Simulation summary

dissociation of Co(CH2CHCH2)(CO)3* into Co(CH2CHCH)(CO)3* and H* on the Si-terminated CoSi2(111) surface precovered with 16.1 Si atoms/nm², 1.49 nm² surface supercell
functional: RPBE//rev-vdW-DF2
remark: the barrier may be too low, as DFT didn't follow the whole path
E_a from the adsorbed reactant: 0.70 eV
energy of the activated complex relative to the reactant in the gas phase: 0.65 eV